DFT results

Ga3BN3P (space group P3m1), neutral missing Ga atom (site 1 of 3), 32-site supercell by r²SCAN+D4 (remark: doubtful: the moment doesn't fit the electron count, so bands are partly filled on this k-mesh) -> total magnetization of the cell 2 Bohr magnetons, highest spin magnetic moment among all atomic sites 0.535 Bohr magnetons
RbLaMo2O8 (space group P4/nnc), neutral missing Mo atom, 24-site supercell by PBEsol -> total magnetization of the cell 2 Bohr magnetons, highest spin magnetic moment among all atomic sites 0.334 Bohr magnetons
SrMnTeO6 (space group P312), neutral H interstitial, 27-atom cell by PBEsol -> total magnetization of the cell 8 Bohr magnetons, highest spin magnetic moment among all atomic sites 2.308 Bohr magnetons
WSSe (space group P-6m2), Bi incorporated on the Se sublattice, with 12.5% bismuth by HSE12 (remark: doubtful: a missing or small moment may come from starting with too little spin, or none) -> total magnetization of the cell 0.000 Bohr magnetons, highest spin magnetic moment among all atomic sites 0.000 Bohr magnetons
sphalerite ZnSe, Ni incorporated on the Zn sublattice, with 12.5% nickel by LDA (remark: doubtful: the moment doesn't fit the electron count, so bands are partly filled on this k-mesh) -> total magnetization of the cell 1.879 Bohr magnetons, highest spin magnetic moment among all atomic sites 1.130 Bohr magnetons
Fe2ZnAl (space group P4/mmm), neutral missing Zn atom, 32-site supercell by r²SCAN+rVV10 (remark: doubtful) -> total magnetization of the cell 38.42 Bohr magnetons
Y2O2BrI (space group P4mm), neutral missing Br atom, 48-site supercell by vdW-DF2 -> total magnetization of the cell 1 Bohr magnetons, highest spin magnetic moment among all atomic sites 0.173 Bohr magnetons
CuBSSe (space group I212121), As incorporated on the S sublattice, substituted fraction x = 1/8 by LDA (remark: doubtful: the moment doesn't fit the electron count, so bands are partly filled on this k-mesh) -> total magnetization of the cell 0.882 Bohr magnetons, highest spin magnetic moment among all atomic sites 0.250 Bohr magnetons
rocksaline MgMoN2, Cr incorporated on the Mg sublattice, substituted fraction x = 1/8 by LDA (VWN) -> total magnetization of the cell 4 Bohr magnetons, highest spin magnetic moment among all atomic sites 2.957 Bohr magnetons
LiCuIn2S4 (space group I-4), Ni incorporated on the Cu sublattice, substituted fraction x = 1/4 by PBEsol -> total magnetization of the cell 1 Bohr magnetons, highest spin magnetic moment among all atomic sites 0.750 Bohr magnetons
Sc5Cu5O13 (space group P1), Ag substituting for Cu (site 5 of 5), 1 in 10 by PBEsol -> total magnetization of the cell 0.000 Bohr magnetons, highest spin magnetic moment among all atomic sites 0.325 Bohr magnetons
Se2F (space group P1), Cl substituting for Se (site 4 of 4), 12.5% Cl by rVV10 (remark: doubtful) -> total magnetization of the cell 0.494 Bohr magnetons, highest spin magnetic moment among all atomic sites 0.097 Bohr magnetons
In3Ga4AlSb8 (space group Cm), neutral missing Ga atom (site 4 of 4), 48-site supercell by r²SCAN -> total magnetization of the cell 0.998 Bohr magnetons, highest spin magnetic moment among all atomic sites 0.201 Bohr magnetons
Mg4CdZn3O8 (space group Pm), neutral missing Zn atom (site 3 of 3), 32-site supercell by PBEsol -> total magnetization of the cell 2 Bohr magnetons, highest spin magnetic moment among all atomic sites 0.418 Bohr magnetons
BaLaFeNbO6 (space group I-4), S incorporated on the O sublattice (6-fold site), substituted fraction x = 1/24 by HSE06 -> total magnetization of the cell 16 Bohr magnetons, highest spin magnetic moment among all atomic sites 3.592 Bohr magnetons
H4FeO2Br2 (space group C2/m), neutral missing O atom, 36-site supercell by PBEsol -> total magnetization of the cell 16 Bohr magnetons, highest spin magnetic moment among all atomic sites 3.398 Bohr magnetons